Calculated properties

compound  symmetry  observed  method  density [g cm⁻³]  E_hull (compound itself excluded from the hull) [meV atom⁻¹]  atomization energy per atom [eV atom⁻¹]
Ba3OBr4  Amm2  -  r²SCAN  4.58  171  4.30
AgNbO₃  R3c, rhombohedral  AgNbO3 (perovskite type): density 6.782 g/cm³ (X-ray cell volume)  r²SCAN  6.73  15  5.64
F₂Na₂O₅Ta₂  I4₁md, tetragonal  F2Na2O5Ta2 (β, C2/m): density 6.02 g/cm³ (direct density measurement)  r²SCAN  6.08  22  6.15
LiMoNbO₆  R3, rhombohedral  -  r²SCAN  4.62  32  5.87